hybrid DFT (HSE06) run on orthorhombic V4NiGa(100) slab (space group Cmmm, #65), slab thickness = 9.8 Å finished: N(E) within ~0.2 eV of EF = 0.607 states/eV per atom
DFT (PBEsol) run on tetragonal Ca2Pd3(100) slab (space group P4/mbm, #127), slab thickness = 7.0 Å finished: N(E) within ~0.2 eV of EF = 0.406 states/eV per atom
DFT (PBEsol) run on orthorhombic Rh6Zn5B(001) slab (space group Immm, #71), slab thickness = 6.1 Å finished: N(E) within ~0.2 eV of EF = 1.008 states/eV per atom
PET-MAD-S 1.6 (machine-learned potential) run on tetragonal Sc5CuZn4 (space group P4/mmm, #123) finished: elastic modulus C44 = 51.53 GPa, VRH Poisson's ratio = 0.260, polycrystalline longitudinal sound velocity = 5.067 km/s, transverse sound velocity vt of the polycrystalline aggregate = 2.885 km/s, elastic Debye temperature θD = 362.2 K